compound, space group, case, theory, remark, result
ordered K0.5Na0.5S, "P-62m, no. 189", -, DD-r2SCANH, -, "smallest vertical gap relative to the band gap Eg, both from DD-r2SCANH 0.45 eV"
GeIn2MgN4, "I-42m, no. 121", -, hybrid DFT (HSE06), -, computed smallest valence-to-conduction band separation at the same k-point 1.95 eV
BO3Tl, "R-3c, no. 167", -, hybrid DFT (HSE06), without LO-TO splitting, highest optical phonon frequency at Γ 1235 1/cm
Ag18MnN6O18Se5, "P1, no. 1", (10-1) face, DFT (r2SCAN), -, surface energy σ 0.49 J m⁻²
CuLi2Mg6, "P-62m, no. 189", -, DFT (r2SCAN), -, shear modulus μ 21 GPa; E 54 GPa
CdP4Si2Zn, "I-4, no. 82", -, DFT (r2SCAN), -, magnetic moment 0.00 μ_B/atom
BaGeN, "P4/nmm, no. 129", -, DFT (r2SCAN), -, density ρ 5.55 g cm⁻³; E_compound − E_competing phases 117 meV atom⁻¹; energy of cohesion 4.16 eV/atom; density of states at the Fermi level 0.25 per eV per atom
GeLi2N2, "P2_1/c, no. 14", (100) face, DFT (r2SCAN), -, surface energy σ 0.61 J m⁻²
Ag2CeTe4Tl2, "C2/m, no. 12", -, r2SCAN+rVV10, -, density ρ 7.77 g cm⁻³; E_compound − E_competing phases 2 meV atom⁻¹; energy of cohesion 3.49 eV/atom
Al5Ni3Zr2, "Cmc2_1, no. 36", -, DFT (r2SCAN), -, cell volume per atom 15.1 A^3/atom
InLa9Te14, "P1, no. 1", -, r2SCAN+rVV10, -, heat of formation -1.71 eV/atom
GaNb3, "P4_2/n, no. 86", -, DFT (PBEsol), -, magnetic moment 0.00 μ_B/atom
Ba3NiO4, "R-3, no. 148", -, r2SCAN+U, -, bulk modulus B 77 GPa
Tl3LaO6, Ia-3, -, DFT (r2SCAN), -, density ρ 8.88 g cm⁻³; E_compound − E_competing phases 79 meV atom⁻¹; energy of cohesion 4.15 eV/atom
GeSc2Se4, "Fd-3m, no. 227", -, r2SCAN+rVV10, -, density ρ 4.45 g cm⁻³; E_compound − E_competing phases 87 meV atom⁻¹; energy of cohesion 4.71 eV/atom
NiPdSn2, "P2_1/m, no. 11", -, DFT (r2SCAN), -, cell volume per atom 18.2 A^3/atom